Compound	Case	Method	Remark	Maximum stable charge state [e]	Lowest thermodynamically stable charge state [e]
B1 lead sulphide	Ag interstitial	DD-RSH-CAM	a lower state may be missing; this method missed its lab check	1	0.00